DFT results

* SrPdO$_{5}$As in C2/c: r²SCAN shifted to the HSE06 gap direct-transition absorption onset at α = 10 × 10⁴ cm⁻¹ 1.60 eV, photovoltaic efficiency limit of a 0.5 μm film from direct optical transitions 27.9 %
* cubic La$_{2}$O$_{3}$: r²SCAN shifted to the HSE06 gap direct-transition absorption onset at α = 10 × 10⁴ cm⁻¹ 5.67 eV, direct absorption coefficient at 589 nm 0.00 per μm, photovoltaic efficiency limit of a 0.5 μm film from direct optical transitions 0.0 %
* RuYLiH$_{6}$ in F$\bar{4}$3m: r²SCAN shifted to the HSE06 gap direct-transition absorption onset at α = 10 × 10⁴ cm⁻¹ 5.63 eV, direct absorption coefficient at 589 nm 0.00 per μm, photovoltaic efficiency limit of a 0.5 μm film from direct optical transitions 0.0 %
* Hg$_{3}$Se$_{2}$Cl$_{2}$ in I2$_{1}$3: r²SCAN+rVV10 shifted to the HSE06 gap direct-transition absorption onset at α = 10 × 10⁴ cm⁻¹ 3.76 eV, direct absorption coefficient at 589 nm 0.00 per μm, photovoltaic efficiency limit of a 0.5 μm film from direct optical transitions 2.6 %